First-principles data

[ωB97M-V/SMD//B3LYP-D4] second transition state in the aqueous oxidation of the Si-Si bond of SiH2(SiH3)-SiH3 (a cluster model of silicon) by H2O2 with NH3, 3 further explicit waters, etchant at 1 mol/L, its parts already together, multistep oxidation; at this point: Si-O forms, Si-Si breaks and O-O breaks: Wiberg index of the scissile Si–Si bond to the leaving group = 0.71, intrinsic atomic orbital (IAO) charge on the Si center = 0.49 e, charge of the departing Si atom in the intrinsic atomic orbital basis = 0.31 e
[ωB97M-V/SMD//B3LYP-D4] first transition state in the aqueous cleavage of the Si-Si bond of SiHF2-SiH3 (a cluster model of silicon) by water, 3 further explicit waters, in pure water, associative path; at this point: Si-O forms and 2 H transfers: Wiberg index of the scissile Si–Si bond to the leaving group = 0.91, intrinsic atomic orbital (IAO) charge on the Si center = 1.33 e, charge of the departing Si atom in the intrinsic atomic orbital basis = 0.28 e, Wiberg bond index (WBI) for the incipient Si–O bond = 0.50
[ωB97M-V/SMD//B3LYP-D4] the first transition state in the aqueous cleavage of the Si-Si bond of Si(OH)-Si under the dimer of a nine-atom cage cut from Si(100) and capped with H (a cluster model of silicon) by water, 3 further explicit waters, in pure water, direct path with no adduct; at this point: Si-O forms, Si-Si breaks and H transfer: Wiberg index of the scissile Si–Si bond to the leaving group = 0.25, intrinsic atomic orbital (IAO) charge on the Si center = 0.98 e, charge of the departing Si atom in the intrinsic atomic orbital basis = -0.28 e, Wiberg bond index (WBI) for the incipient Si–O bond = 0.62
[ωB97M-V/SMD//B3LYP-D4] first transition state in the aqueous cleavage of the Si-Si bond of Si(OH)3-SiH3 (a cluster model of silicon) by HF, 3 further explicit waters, etchant at 1 mol/L, associative path; at this point: Si-F forms and 2 H transfers: Wiberg index of the scissile Si–Si bond to the leaving group = 0.88, intrinsic atomic orbital (IAO) charge on the Si center = 1.55 e, charge of the departing Si atom in the intrinsic atomic orbital basis = 0.28 e, Wiberg bond index (WBI) for the incipient Si–F bond = 0.30
[ωB97M-V/SMD//B3LYP-D4] the second transition state in the aqueous cleavage of the Si-Si bond of Si(OH)3-SiH2OH (a cluster model of silicon) by HF2⁻, 3 further explicit waters, etchant at 1 mol/L, associative path; at this point: Si-Si breaks: Wiberg index of the scissile Si–Si bond to the leaving group = 0.27, intrinsic atomic orbital (IAO) charge on the Si center = 1.88 e, charge of the departing Si atom in the intrinsic atomic orbital basis = 0.22 e
[ωB97M-V/SMD//B3LYP-D4] the first transition state in the aqueous cleavage of the Si-Si bond of SiH(SiH3)2-SiH3 (a cluster model of silicon) by HF with acetic acid, 3 further explicit waters, etchant at 1 mol/L, its parts already together, associative path; at this point: Si-F forms and 3 H transfers: Wiberg index of the scissile Si–Si bond to the leaving group = 0.90, intrinsic atomic orbital (IAO) charge on the Si center = 0.21 e, charge of the departing Si atom in the intrinsic atomic orbital basis = 0.27 e, Wiberg bond index (WBI) for the incipient Si–F bond = 0.14
[ωB97M-V/SMD//B3LYP-D4] second transition state in the aqueous cleavage of the Si-Si bond of SiH(OH)2-SiH3 (a cluster model of silicon) by HF2⁻, 3 further explicit waters, etchant at 1 mol/L, associative path; at this point: Si-Si breaks: Wiberg index of the scissile Si–Si bond to the leaving group = 0.24, intrinsic atomic orbital (IAO) charge on the Si center = 1.64 e, charge of the departing Si atom in the intrinsic atomic orbital basis = -0.27 e
[ωB97M-V/SMD//B3LYP-D4] intermediate in the aqueous cleavage of the Si-Si bond of Si(OH)3-SiH3 (a cluster model of silicon) by HF2⁻, 6 further explicit waters, etchant at 1 mol/L, associative path; at this point: adduct: Wiberg index of the scissile Si–Si bond to the leaving group = 0.87, intrinsic atomic orbital (IAO) charge on the Si center = 1.55 e, charge of the departing Si atom in the intrinsic atomic orbital basis = 0.27 e, Si-F WBO (newly formed bond) = 0.43
[ωB97M-V/SMD//B3LYP-D4] intermediate in the aqueous oxidation of the Si-Si bond of Si(OH)-Si across the dimer of a nine-atom cage cut from Si(100) and capped with H (a cluster model of silicon) by H2O2, 3 further explicit waters, etchant at 1 mol/L, multistep oxidation; at this point: adduct: Wiberg index of the scissile Si–Si bond to the leaving group = 0.88, intrinsic atomic orbital (IAO) charge on the Si center = 0.71 e, charge of the departing Si atom in the intrinsic atomic orbital basis = -0.02 e
[ωB97M-V/SMD//B3LYP-D4] second transition state in the aqueous cleavage of the Si-Si bond of SiF3-SiH3 (a cluster model of silicon) by water, 3 further explicit waters, in pure water, associative path; at this point: Si-Si breaks and 3 H transfers: Wiberg index of the scissile Si–Si bond to the leaving group = 0.19, intrinsic atomic orbital (IAO) charge on the Si center = 2.05 e, charge of the departing Si atom in the intrinsic atomic orbital basis = -0.26 e
[ωB97M-V/SMD//B3LYP-D4] intermediate in the aqueous cleavage of the Si-Si bond of SiH(SiH3)F-SiH3 (a cluster model of silicon) by water, 3 further explicit waters, in pure water, associative path; at this point: adduct: Wiberg index of the scissile Si–Si bond to the leaving group = 0.95, intrinsic atomic orbital (IAO) charge on the Si center = 0.77 e, charge of the departing Si atom in the intrinsic atomic orbital basis = 0.33 e, Si-O WBO (newly formed bond) = 0.44
[ωB97M-V/SMD//B3LYP-D4] first transition state in the aqueous cleavage of the Si-Si bond of SiHF2-SiH3 (a cluster model of silicon) by F⁻, 3 further explicit waters, etchant at 1 mol/L, associative path; at this point: Si-F forms: Wiberg index of the scissile Si–Si bond to the leaving group = 0.95, intrinsic atomic orbital (IAO) charge on the Si center = 1.33 e, charge of the departing Si atom in the intrinsic atomic orbital basis = 0.36 e
[ωB97M-V/SMD//B3LYP-D4] second transition state in the aqueous cleavage of the Si-Si bond of SiH3-SiH3 (a cluster model of silicon) by HF2⁻ with NH4⁺, 3 further explicit waters, etchant at 1 mol/L, its parts already together, associative path; at this point: Si-Si breaks and H transfer: Wiberg index of the scissile Si–Si bond to the leaving group = 0.71, intrinsic atomic orbital (IAO) charge on the Si center = 0.74 e, charge of the departing Si atom in the intrinsic atomic orbital basis = 0.09 e
[ωB97M-V/SMD//B3LYP-D4] first transition state in the aqueous cleavage of the Si-Si bond of SiH(OH)-SiH2 in the ring SiH(OH)(SiH2)4 (a cluster model of amorphous silicon) by F⁻, 3 further explicit waters, etchant at 1 mol/L, associative path; at this point: Si-F forms: Wiberg index of the scissile Si–Si bond to the leaving group = 0.93, intrinsic atomic orbital (IAO) charge on the Si center = 0.81 e, charge of the departing Si atom in the intrinsic atomic orbital basis = 0.15 e, Wiberg bond index (WBI) for the incipient Si–F bond = 0.24
[ωB97M-V/SMD//B3LYP-D4] the first transition state in the aqueous cleavage of the Si-Si bond of Si(SiH3)2(OH)-SiH3 (a cluster model of silicon) by H2F3⁻, 3 further explicit waters, etchant at 1 mol/L, associative path; at this point: Si-F forms and 2 H transfers: Wiberg index of the scissile Si–Si bond to the leaving group = 0.95, intrinsic atomic orbital (IAO) charge on the Si center = 0.62 e, charge of the departing Si atom in the intrinsic atomic orbital basis = 0.38 e, Wiberg bond index (WBI) for the incipient Si–F bond = 0.17
[ωB97M-V/SMD//B3LYP-D4] first transition state in the aqueous cleavage of the Si-Si bond of SiH2(OH)-SiH2OH (a cluster model of silicon) by water, 3 further explicit waters, in pure water, associative path; at this point: Si-O forms and 2 H transfers: Wiberg index of the scissile Si–Si bond to the leaving group = 0.90, intrinsic atomic orbital (IAO) charge on the Si center = 0.90 e, charge of the departing Si atom in the intrinsic atomic orbital basis = 0.74 e, Wiberg bond index (WBI) for the incipient Si–O bond = 0.42